With r²SCAN+rVV10, we obtain for the reaction GaCH3(g) + H* → GaH(CH3)* (insertion in a surface bond) at a surface P atom on GaP(001)-(2×2), H-covered (one H on each dimer, 1.18 nm² cell) a length of the new Ga-P bond in the product of 2.44 Å and a length of the new Ga-H bond in the product of 1.55 Å.

With r²SCAN+rVV10, we obtain for the reaction Ga(CH3)3(g) → Ga(CH3)2* + CH3* (dissociative adsorption; Ga(CH3)2 goes to the P atom and CH3 to the In atom) at the two atoms of one dimer (bare In and bare P) on clean InP(001) with the (2×4) mixed-dimer reconstruction (2.77 nm² cell) a length of the new Ga-P bond in the product of 2.29 Å and a length of the new C-In bond in the product of 2.18 Å.

With r²SCAN+rVV10, we obtain for the reaction Ga(CH3)3(g) → Ga(CH3)2* + CH3* (dissociative adsorption; Ga(CH3)2 goes to the P atom and CH3 to the Ga atom) at two bonded surface atoms (bare Ga and bare P) on In$_{0.5}$Ga$_{0.5}$P(110) surface without adsorbates (1.36 nm² cell) (remark: one random arrangement of the alloy) a length of the new Ga-P bond in the product of 2.31 Å and a length of the new C-Ga bond in the product of 1.97 Å.